- Ir(001) on a Bi$_{2}$O$_{3}$($\bar{1}$01) substrate: r2SCAN+rVV10 with HSE06 band edges n-type barrier height 1.80 eV
- I4/mcm Ta2Ni(101) on Fddd SrN6(011): r2SCAN+rVV10 with HSE06 band edges (remark: this method failed a lab check: a barrier's change between two metals on one substrate) n-type barrier height 1.46 eV, p-type barrier height 3.46 eV